{"compound": "Zn2Ni3CoSc6", "space_group": "I4mm", "method": "r2SCAN meta-GGA", "remark": "without LO-TO splitting", "highest optical phonon frequency at Γ [cm^-1]": 274}